Computed values

β-N4Si3, Si-site vacancy (V_Si), charge -1, spin 1/2, about C1 symmetry, nucleus: N with 2 Si at 1.63 Å, 3.18 Å from the atom with the most spin by PBEsol on HSE06 geometries => isotropic ¹⁴N hyperfine coupling a 14.4 MHz, axial ¹⁴N hyperfine coupling b (A∥ = a + 2b) 4.15 MHz, quadrupole coupling eQVzz/h of ¹⁴N 0.67 MHz, net spin on the atom (in its Voronoi cell) 0.094 electrons
wurtzite AlN, Al on the N site (Al_N), charge -1, spin 1/2, about Cs symmetry, nucleus: N with 4 Al at 1.86 to 1.91 Å, 3.15 Å from the atom with the most spin, mean of 2 alike by PBEsol on HSE06 geometries => isotropic ¹⁴N hyperfine coupling a 19.3 MHz, axial ¹⁴N hyperfine coupling b (A∥ = a + 2b) 3.48 MHz, net spin on the atom (in its Voronoi cell) 0.074 electrons
bixbyite In2O3 in Ia-3, N–N complex (N_O–N_O), charge +1, spin 1/2, about C2 symmetry, nucleus: N with 1 N at 1.40 Å and 3 In at 2.22 to 2.30 Å, part of the defect and with the most spin, mean of 2 alike by HSE06 => isotropic ¹⁴N hyperfine coupling a 18.0 MHz, axial ¹⁴N hyperfine coupling b (A∥ = a + 2b) 22.9 MHz, quadrupole coupling eQVzz/h of ¹⁴N -3.97 MHz, field-gradient asymmetry η 0.51, net spin on the atom (in its Voronoi cell) 0.442 electrons, net s spin on the atom (in its PAW sphere) 0.012 electrons
wurtzite GaN, nitrogen–gallium divacancy (V_N–V_Ga), charge +1, spin 1/2, about C1 symmetry, nucleus: N with 3 Ga at 1.92 to 1.93 Å, with the most spin by PBEsol on HSE06 geometries => isotropic ¹⁴N hyperfine coupling a 23.7 MHz, axial ¹⁴N hyperfine coupling b (A∥ = a + 2b) 27.8 MHz, quadrupole coupling eQVzz/h of ¹⁴N 2.22 MHz, net spin on the atom (in its Voronoi cell) 0.614 electrons
h-BN in P63/mmc, vacancy of B, at the measured lattice, charge -2, spin 1/2, about Cs symmetry, nucleus: N with 3 B at 1.44 to 1.49 Å, 2.47 Å from the atom with the most spin, mean of 2 alike by DD-PBE0 on HSE06 geometries => isotropic ¹⁴N hyperfine coupling a 8.61 MHz, axial ¹⁴N hyperfine coupling b (A∥ = a + 2b) 1.31 MHz, quadrupole coupling eQVzz/h of ¹⁴N -0.19 MHz, net spin on the atom (in its Voronoi cell) 0.021 electrons
Si2N2O in Cmc21, Fe on Si's site, charge -1, spin 5/2, about C1 symmetry, nucleus: N with 2 Si at 1.67 to 1.68 Å and 1 Fe at 1.90 Å, 1.9 Å from the atom with the most spin by PBEsol on HSE06 geometries => isotropic ¹⁴N hyperfine coupling a 4.65 MHz, axial ¹⁴N hyperfine coupling b (A∥ = a + 2b) 0.77 MHz, quadrupole coupling eQVzz/h of ¹⁴N -1.13 MHz, net spin on the atom (in its Voronoi cell) 0.199 electrons
HfZrO4 in Pc, interstitial N, polar orthorhombic phase, Hf and Zr in alternate (001) planes, charge -2, spin 1/2, about C1 symmetry, nucleus: N with 1 O at 2.05 Å, 2 Zr at 2.11 to 2.27 Å and 2 Hf at 2.11 to 2.46 Å, part of the defect and with the most spin by r2SCAN on HSE06 geometries (remark: this charge is never the stable one; in a test radical the isotropic part was over 25% off the all-electron value) => isotropic ¹⁴N hyperfine coupling a 38.7 MHz, axial ¹⁴N hyperfine coupling b (A∥ = a + 2b) 31.5 MHz
4H-SiC in P63mc, N on C's site next to interstitial F, 4H polytype, charge +1, spin 1/2, on the quasi-cubic site of C, about Cs symmetry, nucleus: N with 3 Si at 1.79 to 1.91 Å and 1 F at 1.95 Å, part of the defect and with the most spin by DD-PBE0 on HSE06 geometries (remark: this charge is never the stable one) => isotropic ¹⁴N hyperfine coupling a 28.9 MHz, axial ¹⁴N hyperfine coupling b (A∥ = a + 2b) 33.4 MHz, quadrupole coupling eQVzz/h of ¹⁴N 2.41 MHz, net spin on the atom (in its Voronoi cell) 0.606 electrons